{"compound": "vitreous Na2Si2O5", "system": "reaction Si-O + HF → Si-F + H-O of one molecule with one Si-O bond, for one 1.57 Å Si–O bond chosen for a low-energy transition state, attacked Si bonded to 4 O, leaving O bonded to 1 Si and 3 Na at 94°, 99° and 127° to that bond", "method": "r2SCAN+rVV10", "remark": "barely checked against measurements; a learned potential made the glass; other bonds change too; probably about 0.2 eV too low, to judge by coupled cluster on molecules; the search is unsure in glasses with a metal; the attacked bond doesn't fully break; a higher saddle may lie on the way", "transition-state energy (relative to the free gas and the empty glass) [eV]": -0.78}
{"compound": "amorphous SiO2 with one OH group to six Si (modelled as Si36O75H6)", "system": "reaction Si-O + H2S → Si-SH + H-O of one molecule with one Si-O bond, at one 1.61 Å bond picked for a low transition state, with the attacked Si bonded to 4 O, and the leaving O to 2 Si at an angle of 140° to the bond", "method": "PBE0-D3(BJ) on r2SCAN+rVV10 geometries", "remark": "barely checked against measurements; the glass is a bond-switching model; probably about 0.2 eV too low, to judge by coupled cluster on molecules; the highest of 2 saddles", "transition-state energy (relative to the free gas and the empty glass) [eV]": 1.00, "activation barrier (from the molecule's lowest state beside the bond) [eV]": 1.53}
{"compound": "hydroxylated monoclinic HfO2(-111), with 2.3 terminal OH, 2.3 bridging OH and 2.3 H2O per nm²", "system": "reaction O-H* + InMe3 → O-InMe2* + CH4 (first ligand exchange), 1.31 nm² cell", "method": "RPBE//r2SCAN+rVV10", "remark": "r2SCAN+rVV10 missed its lab check on barriers", "transition-state energy (relative to the separated reactants) [eV]": 0.85, "reverse barrier (from the adsorbed products) [eV]": 2.07}
{"compound": "fluorinated monoclinic ZrO2(-111), with 18.0 F per nm²", "system": "ligand transfer F* + TiCl4 → Cl* + TiFCl3, which hands Cl to a top Zr atom (originally bonded to 5 F and 3 O; already with 2 Cl in place of as many F), 1.33 nm² cell", "method": "ωB97M-V//r2SCAN+rVV10", "remark": "r2SCAN+rVV10 missed its lab check on barriers; a lower path may exist; other bonds change too; the products lie above the transition state; the saddle covers only part of the step; the starting surface has a lower form; the surface is metastable, as it has a lower form", "transition-state energy (relative to the separated reactants) [eV]": -0.43}
{"compound": "vitreous Zr2Al2O7", "system": "reaction Zr-O + H2 → Zr-H + H-O of one molecule with one Zr-O bond, attack on the Zr of an ZrO7 unit at one 2.23 Å bond chosen for a low saddle point, leaving O shared by 3 Zr at 87° and 146° to that bond", "method": "rev-vdW-DF2 on r2SCAN+rVV10 geometries", "remark": "barely checked against measurements; a learned potential made the glass; other bonds change too; probably about 0.2 eV too low, to judge by coupled cluster on molecules; the search is unsure in glasses with a metal", "transition-state energy (relative to the free gas and the empty glass) [eV]": 1.11, "activation barrier (from the molecule's lowest state beside the bond) [eV]": 0.39}
{"compound": "vitreous GeSe", "system": "reaction Ge-Se + H2O → Ge-OH + H-Se of one molecule with one Ge-Se bond, at one 2.47 Å bond picked as typical, with the attacked Ge bonded to 2 Se and 2 Ge, and the leaving Se to 3 Ge at angles of 111° and 116° to the bond", "method": "r2SCAN+rVV10", "remark": "barely checked against measurements; a learned potential made the glass; probably about 0.2 eV too low, to judge by coupled cluster on molecules", "transition-state energy (relative to the free gas and the empty glass) [eV]": 1.49, "activation barrier (from the molecule's lowest state beside the bond) [eV]": 1.68}
{"compound": "H-covered GaN(000-1) surface", "system": "reaction SiH2(g) + H* → SiH3* (insertion in a surface bond) at a surface N atom, fractional H surface coverage 0.75, slab supercell with 1.05 nm² surface area per side", "method": "ωB97M-V//r2SCAN+rVV10", "remark": "not checked against measurements; a structure isn't fully relaxed", "transition-state energy (relative to the separated reactants) [eV]": 0.51}
{"compound": "a-Si3N4 surface at coverages of 4.3 nm⁻² for NH2 and 4.3 nm⁻² for NH", "system": "etch step (*N)3SiF + HF(g) + HF(g) → (*N)2SiF2 + *NH + HF(g) (HF breaking the Si-N back bond, with a second HF as the proton's relay), central Si with r(Si–F) = 1.60 Å and r(Si–N) = 1.73, 1.76, 1.78 Å before reaction, scissile bond 1.78 Å, A_cell = 1.16 nm²", "method": "rev-vdW-DF2//r2SCAN+rVV10", "remark": "r2SCAN+rVV10 missed its lab check on barriers; a higher saddle may lie on the way; its edge-sharing tetrahedra may be unusually reactive; one patch of a glass that a learned potential made; one site of one small amorphous model; the surface is metastable, as it has a lower form", "transition-state energy (relative to the separated reactants) [eV]": -0.75, "reverse barrier (from the adsorbed products) [eV]": 1.50}
{"compound": "vitreous Si4O5N2", "system": "reaction Si-N + HCl → Si-Cl + H-N of one molecule with one Si-N bond, one bond of length 1.84 Å, chosen for low product energy, between the attacked Si (bound to 3 O and 1 N) and the departing N (bound to 3 Si, at 110° and 142° to the bond)", "method": "PBE0-D3(BJ) on r2SCAN+rVV10 geometries", "remark": "barely checked against measurements; a learned potential made the glass; probably about 0.2 eV too low, to judge by coupled cluster on molecules", "transition-state energy (relative to the free gas and the empty glass) [eV]": 1.62, "activation barrier (from the molecule's lowest state beside the bond) [eV]": 0.07}
{"compound": "Ge(111) covered by 1 ML H (one per top Ge atom)", "system": "etch step (*Ge)3GeBr + Br(g) → (*Ge)2GeBr2 + *Ge• (Br• breaking the Ge-Ge back bond), lateral cell area of 1.25 nm²", "method": "r2SCAN+rVV10", "remark": "this method missed its lab check on barriers; a barrierless path may exist; its electronic state is in doubt; semilocal DFT tends to lower or remove radicals' barriers; the products lie above the transition state; the saddle covers only part of the step; the saddle may be that of another motion; without the halogen atom's spin-orbit coupling", "transition-state energy (relative to the separated reactants) [eV]": -0.82}
{"compound": "dried amorphous SiO2, with strained, exposed Si and 1.4 free OH per nm²", "system": "reaction O-H* + WF6 → O-WF5* + HF (first ligand exchange), periodic cell with a 1.45 nm² cross section", "method": "rev-vdW-DF2//r2SCAN+rVV10", "remark": "r2SCAN+rVV10 missed its lab check on barriers; one patch of a glass that a learned potential made", "transition-state energy (relative to the separated reactants) [eV]": 0.41, "reverse barrier (from the adsorbed products) [eV]": 1.04}
{"compound": "vitreous Hf2Si2O5N2", "system": "reaction Hf-O + NH3 → Hf-NH2 + H-O of one molecule with one Hf-O bond, mean from a sample of 3 typical bonds", "method": "PBE0-D3(BJ) on r2SCAN+rVV10 geometries", "remark": "barely checked against measurements; a learned potential made the glass; probably about 0.2 eV too low, to judge by coupled cluster on molecules; the search is unsure in glasses with a metal; at some sites the attacked bond doesn't fully break", "transition-state energy (relative to the free gas and the empty glass) [eV]": 1.71}